Computed values

According to HISS, Si on C's site near the interface of SiO2 on 4H-SiC(11-20) (3.8 Å into the 4H-SiC from interface 1, at a site bonded to 4 Si) (remark: one site in one model; the same calculation in HSE06 missed its lab check) has an E(+1/0) − EV in terms of the 4H-SiC valence band edge of 0.45 eV.